Calculated properties

## GaAl2Sb3 (P3m1), at 3 GPa
PET-OMat-S (machine-learned potential) results
lowest zone-centre optic mode frequency (negative when imaginary): 39.90 cm^-1

## AuCu3-type Ga3Lu
PET-OMAD-S (machine-learned potential) results
lowest zone-centre optic mode frequency (negative when imaginary): 41.76 cm^-1

## In3P2As (Imm2)
PBEsol results
lowest zone-centre optic mode frequency (negative when imaginary): 55.12 cm^-1

## 1T-titanium diselenide, at 2 GPa
GFN1-xTB (tight binding) results
remark: doubtful: it relaxed to a cell whose proportions differ from the given one's by over 8%
lowest zone-centre optic mode frequency (negative when imaginary): 130.7 cm^-1